Calculated properties

| Crystal | System | Theory | Remark | log10 of the rate constant (s⁻¹) for reaction from the adsorbed state at 300 °C | log10 of the rate constant (s⁻¹) for reaction from the adsorbed state at 400 °C |
|---|---|---|---|---|---|
| α-cristobalite SiO2(101) with 4.9 single silanols per nm² | reaction O-AlH2(NEtMe2)* + H2O → O-AlH(OH)(NEtMe2)* + H2 (co-reactant's ligand exchange; following O-H* + AlH3(NEtMe2) → O-AlH2(NEtMe2)* + H2; the grafted Al is bonded to one O of the surface), 1.63 nm² cell | transition-state theory on HSE06-D3(BJ)//r²SCAN+rVV10 | r2SCAN+rVV10 missed its lab check on barriers | 6.9 | 7.6 |